Calculated properties

Task: estimate the DFT-r2SCAN result for PtGeAs (Pbca).
Answer: effective hole mass along the crystallographic c axis 0.11 m_e, m_h* (∥ a) 0.37 m_e and m*_h,b 0.75 m_e

Q: What does DFT-r2SCAN give for TaNbCr4 (F-43m)?
A: The incompressibility is 252 GPa.